Computed values

crystal, system, method, remark, result
adlayer of chd on Al-terminated RuAl(100), "1.07 nm² cell, chd: 1,3-cyclohexadiene", optB88-vdW//rev-vdW-DF2, not checked against measurements, average adsorption energy per adsorbate at a coverage of 0.9 nm⁻² (negative if bound) -1.82 eV; average adsorption energy per adsorbate at a coverage of 1.9 nm⁻² (negative if bound) -1.87 eV; average adsorption energy per adsorbate at a coverage of 2.8 nm⁻² (negative if bound) -1.88 eV
NO adsorbate layer on the Si termination of HfSi(210) (axis convention b < c < a), 1.07 nm² surface supercell, rev-vdW-DF2, not checked against measurements, average adsorption energy per adsorbate at a coverage of 0.9 nm⁻² (negative if bound) -3.35 eV; average adsorption energy per adsorbate at a coverage of 3.7 nm⁻² (negative if bound) -3.27 eV; average adsorption energy per adsorbate at a coverage of 5.6 nm⁻² (negative if bound) -2.98 eV
"1,5-cyclooctadiene adsorbed as an adlayer on Pt(111)", "1.69 nm² cell, cod: 1,5-cyclooctadiene", rev-vdW-DF2, not checked against measurements; lies above a mixture of thinner and denser layers in rev-vdW-DF2, average adsorption energy per adsorbate at a coverage of 2.4 nm⁻² (negative if bound) -1.91 eV
adsorbed NO on the Al-terminated (001) surface of θ-CuAl2, 1.46 nm² surface supercell, rev-vdW-DF2, not checked against measurements; the surface itself rearranges; lies above a mixture of thinner and denser layers in rev-vdW-DF2, average adsorption energy per adsorbate at a coverage of 4.1 nm⁻² (negative if bound) -3.78 eV
adsorbed NH3 on the (321) surface of molybdenum, 1.11 nm² surface supercell, r²SCAN+rVV10//rev-vdW-DF2, "a forced packing, past saturation", average adsorption energy per adsorbate at a coverage of 10.8 nm⁻² (negative if bound) -0.54 eV
adsorbed CO on the (110) surface of tungsten, 1.14 nm² surface supercell, r²SCAN+rVV10//rev-vdW-DF2, "a forced packing, past saturation; lies above a mixture of thinner and denser layers in rev-vdW-DF2", average adsorption energy per adsorbate at a coverage of 15.8 nm⁻² (negative if bound) -1.55 eV
AlF adsorbed on Al/Ni-terminated NiAl(110), 0.94 nm² surface supercell, optB88-vdW//rev-vdW-DF2, not checked against measurements; lies above a mixture of thinner and denser layers in rev-vdW-DF2, average adsorption energy per adsorbate at a coverage of 4.3 nm⁻² (negative if bound) -2.10 eV; average adsorption energy per adsorbate at a coverage of 6.4 nm⁻² (negative if bound) -2.20 eV; average adsorption energy per adsorbate at a coverage of 11.7 nm⁻² (negative if bound) -2.15 eV
adsorbed C6H6 on the (10-15) surface of ruthenium, 1.35 nm² surface supercell, rev-vdW-DF2, not checked against measurements, average adsorption energy per adsorbate at a coverage of 0.7 nm⁻² (negative if bound) -2.53 eV; average adsorption energy per adsorbate at a coverage of 1.5 nm⁻² (negative if bound) -2.49 eV; average adsorption energy per adsorbate at a coverage of 2.2 nm⁻² (negative if bound) -2.28 eV; average adsorption energy per adsorbate at a coverage of 3.0 nm⁻² (negative if bound) -2.11 eV
CH3 adsorbed on Hf/N-terminated HfN(100), 1.03 nm² surface supercell, rev-vdW-DF2, not checked against measurements, average adsorption energy per adsorbate at a coverage of 1.0 nm⁻² (negative if bound) -2.48 eV; average adsorption energy per adsorbate at a coverage of 2.9 nm⁻² (negative if bound) -2.48 eV; average adsorption energy per adsorbate at a coverage of 4.9 nm⁻² (negative if bound) -2.48 eV; average adsorption energy per adsorbate at a coverage of 5.8 nm⁻² (negative if bound) -2.42 eV; average adsorption energy per adsorbate at a coverage of 7.8 nm⁻² (negative if bound) -2.31 eV; average adsorption energy per adsorbate at a coverage of 8.8 nm⁻² (negative if bound) -2.24 eV
NO adsorbed on Ni/Si-terminated NiSi(111), 1.16 nm² surface supercell, RPBE//rev-vdW-DF2, not checked against measurements; the surface itself rearranges, average adsorption energy per adsorbate at a coverage of 3.5 nm⁻² (negative if bound) -1.97 eV; average adsorption energy per adsorbate at a coverage of 4.3 nm⁻² (negative if bound) -1.89 eV; average adsorption energy per adsorbate at a coverage of 5.2 nm⁻² (negative if bound) -1.69 eV; average adsorption energy per adsorbate at a coverage of 6.9 nm⁻² (negative if bound) -1.43 eV; average adsorption energy per adsorbate at a coverage of 8.6 nm⁻² (negative if bound) -1.23 eV
adsorbed CH3 on the (211) surface of iridium, 1.09 nm² surface supercell, rev-vdW-DF2, "the surface itself rearranges; at best metastable in rev-vdW-DF2; a forced packing, past saturation", average adsorption energy per adsorbate at a coverage of 13.7 nm⁻² (negative if bound) -1.48 eV
layer of adsorbed NH3 on silicon-terminated Mo5Si3 (110), 1.01 nm² surface supercell, RPBE//rev-vdW-DF2, "not checked against measurements; a forced packing, past saturation", average adsorption energy per adsorbate at a coverage of 6.0 nm⁻² (negative if bound) 0.15 eV
AlCl adsorbed on Al/Rh-terminated RhAl(110), 1.01 nm² surface supercell, RPBE//rev-vdW-DF2, not checked against measurements; the surface itself rearranges, average adsorption energy per adsorbate at a coverage of 9.9 nm⁻² (negative if bound) -1.89 eV; average adsorption energy per adsorbate at a coverage of 10.9 nm⁻² (negative if bound) -1.65 eV
"CO on Ni-terminated delta-Ni2Si(100), cell setting b < a < c", 1.05 nm² surface supercell, rev-vdW-DF2, not checked against measurements, average adsorption energy per adsorbate at a coverage of 11.5 nm⁻² (negative if bound) -1.14 eV
CO adlayer on the Si-terminated (10-11) surface of hexagonal MoSi2, 1.07 nm² surface supercell, rev-vdW-DF2, not checked against measurements; the surface itself rearranges, average adsorption energy per adsorbate at a coverage of 11.2 nm⁻² (negative if bound) -0.71 eV
CH3 adsorbed on Co/Si-terminated CoSi(100), 1.17 nm² surface supercell, RPBE//rev-vdW-DF2, not checked against measurements, average adsorption energy per adsorbate at a coverage of 0.9 nm⁻² (negative if bound) -1.78 eV; average adsorption energy per adsorbate at a coverage of 3.4 nm⁻² (negative if bound) -1.74 eV; average adsorption energy per adsorbate at a coverage of 5.1 nm⁻² (negative if bound) -1.70 eV; average adsorption energy per adsorbate at a coverage of 6.8 nm⁻² (negative if bound) -1.55 eV; average adsorption energy per adsorbate at a coverage of 8.5 nm⁻² (negative if bound) -1.38 eV; average adsorption energy per adsorbate at a coverage of 10.2 nm⁻² (negative if bound) -1.11 eV